Calculated properties

| Crystal | Symmetry | System | Theory | Result |
|---|---|---|---|---|
| WMoS4 | Pm | sheet, 1 layer | PBE+D3(BJ) | cleaving energy 0.54 J m-2 |
| monoclinic W2NbSi6 | C2/m | - | DFT-PBE | DOS within ~0.4 eV of E_F 0.237 states/eV per atom |